r2SCAN gives η-AuSn<sub>4</sub> [Ccce] a longest distance from Sn to its first shell of neighbours of 3.068 Å.